Computed values

NpPo [R-3m]; r2SCAN+rVV10; D(EF) with spin-orbit interaction 0.86 per eV per atom
hexagonal ZnIn₃Ga₃Ge₂ [P-62m, hexagonal]; DFT-r2SCAN; optical absorption per unit volume of a small spherical particle in water between 400 and 700 nm 4.5 μm²/μm³; optical absorption per unit volume of a small spherical particle in water between 700 and 1350 nm 1.6 μm²/μm³
KHg2Np3Cl12 [C2/m]; r2SCAN+U; magnetization 0.14 T
orthorhombic YTaIr [Imma, orthorhombic]; DFT-r2SCAN; rigidity modulus 69.7 GPa; elastic modulus 184 GPa; Poisson coefficient 0.32; volumetric mass density 13 g/cm³; bulk modulus (K) 168 GPa; elastic anisotropy index Aᵁ 0.33